DFT results

crystal & symmetry & case & method & remark & result \\
\hline
monoclinic SnSi2As3 & C2/m, #12 & - & optB86b-vdW & - & ρ 4.50 g cm⁻³; formation energy with respect to competing phases 63 meV per atom \\
cubic Rh7Y4As6 & Im-3m, #229 & (211)-oriented surface & r2SCAN & - & specific surface energy 1.40 J m⁻² \\
orthorhombic Cu4Te3S & Pmn21, #31 & - & HSE06 & - & net magnetic moment μ 0.00 μB per atom \\
tetragonal AgBaSeF & P4/nmm, #129 & - & r2SCAN+rVV10 & - & volume 22.0 Å³/atom \\
Ti3PdZn2 & P4mm & - & r2SCAN & the magnetic order is undecided & largest atom-resolved magnetic moment 0.18 μB; saturation magnetisation μ_0M_s 0.03 T; spin polarization ratio at the Fermi energy (absolute value) 4 %; energy by which FM order is favored over the best competing order 0.0 meV per magnetic atom \\
orthorhombic AuY2Se & Cmcm, #63 & - & r2SCAN & - & formation energy -1.50 eV/atom \\
Ni2C6P2O9 & P-43m & - & r2SCAN+rVV10 & - & shear modulus G 4 GPa; tensile modulus 11 GPa \\
orthorhombic InSbO3 & Pna21, #33 & - & r2SCAN & - & net magnetic moment μ 0.00 μB per atom \\